When ordered Ta0.5Nb0.5P (P3m1) is calculated with LAK, the electronic density of states near the Fermi level (within about 0.4 eV) is 0.516 states/eV per atom.
When BaSrNCl (R3m) (on the lattice of BaSrNBr) is calculated with DFT (PBEsol), the average nearest-neighbor distance ⟨dNN⟩ is 2.812 angstrom and the ⟨d⟩ from the Cl site to its 6 NNs is 3.304 angstrom.
When O6PbSr2Ti (P4/mmm) is calculated with SCAN (remark: doubtful: it includes the strain energy of another functional's geometry), the heat of formation is -2.64 eV atom⁻¹.
We ran DFT-LDA on CuMgZn (Imma) and found that its volume per atom is 14.0 Å3/atom.
We ran optB88-vdW on As5GaSb4 (Cm) and found that its hole effective mass (harmonic mean over directions) is 0.376 m_0.
We ran PBE+D3(BJ)+SOC on CGeSn2 (P-4m2) (at 2 GPa) and found that its volume per atom is 21.5 Å3/atom.
When a sheet of Mo2S3Se is calculated with DFT (PBEsol), the unit-cell edge length a is 3.171 angstrom, the unit-cell edge length b is 5.488 angstrom, the average nearest-neighbor distance ⟨dNN⟩ is 2.409 angstrom and the vertical distance between the top and bottom atoms is 3.272 angstrom.
When potassium cadmium fluoride (Pm-3m) (on the lattice of KZnF3) is calculated with DFT (PBEsol), the Poisson's ratio from the Hill-averaged bulk and shear moduli is 0.423.